Computed values

Ca3SrGe4 in No. 8, under uniaxial strain of +1% in the [100] direction; OFR2; density of electronic states g(E) within roughly 0.2 eV on either side of the Fermi level: 0.386 states/eV per atom
GaAlB2As3P in Pm; HSE06; highest phonon frequency at q = 0 for the cell used in the calculation: 693.6 1/cm; ΔE_mix vs. Pm GaAlB2P4 and Pm GaAlB2As4: -30.59 meV atom⁻¹